HSE06+rVV10 on r2SCAN+rVV10 geometries run on single Pb adatom on suspended monolayer 1H (trigonal prismatic) MoS2 with one Mo site occupied by Re, where it lands, in a periodic sheet of 81 atoms (remark: the spin state depends on the k-mesh) finished: highest occupied level relative to vacuum on the atom side = -4.39 eV, ε_LUMO relative to E_vac on the atom's side = -4.02 eV
r2SCAN+rVV10 run on single Pb atom on suspended single-layer 1T-SnS2 with one V_S in the top face, where it lands from above, in a periodic sheet of 47 atoms finished: highest occupied level relative to vacuum on the atom side = -5.73 eV, ε_LUMO relative to E_vac on the atom's side = -4.82 eV
HSE06+rVV10 on r2SCAN+rVV10 geometries run on one Zr atom on free-standing monolayer 1T-PtS2 with two S vacancies, one in each face and as close as they can be, where it lands, in a periodic sheet of 46 atoms finished: highest occupied level relative to vacuum on the atom side = -5.96 eV, ε_LUMO relative to E_vac on the atom's side = -4.24 eV
HSE06+rVV10 on r2SCAN+rVV10 geometries run on single Sr adatom on suspended monolayer 1H (trigonal prismatic) MoS2 with one Mo site occupied by Nb, where it lands, in a periodic sheet of 81 atoms (remark: the spin state depends on the k-mesh) finished: highest occupied level relative to vacuum on the atom side = -3.15 eV, ε_LUMO relative to E_vac on the atom's side = -2.87 eV
r2SCAN+rVV10 run on one magnesium atom on an unsupported 1T-HfSe2 monolayer with two selenium vacancies, one on each side, at the closest possible distance, where it lands, in a periodic sheet of 46 atoms (remark: the spin state depends on the k-mesh) finished: highest occupied level relative to vacuum on the atom side = -4.61 eV, ε_LUMO relative to E_vac on the atom's side = -4.47 eV
HSE06+rVV10 on r2SCAN+rVV10 geometries run on single Sr atom on suspended single-layer 1T-HfS2 with one V_S in the top face, where it lands from above, in a periodic sheet of 47 atoms (remark: the spin state depends on the k-mesh) finished: highest occupied level relative to vacuum on the atom side = -4.08 eV, ε_LUMO relative to E_vac on the atom's side = -3.81 eV
HSE06+rVV10 on r2SCAN+rVV10 geometries run on one Y atom on free-standing monolayer InSe with one Se vacancy in the upper face, where it lands from above, in a periodic sheet of 63 atoms finished: highest occupied level relative to vacuum on the atom side = -4.85 eV, ε_LUMO relative to E_vac on the atom's side = -3.95 eV
r2SCAN+rVV10 run on one Sr atom on free-standing monolayer 1T-PtS2 with two S vacancies, one in each face and as close as they can be, where it lands, in a periodic sheet of 46 atoms finished: highest occupied level relative to vacuum on the atom side = -4.92 eV, ε_LUMO relative to E_vac on the atom's side = -4.28 eV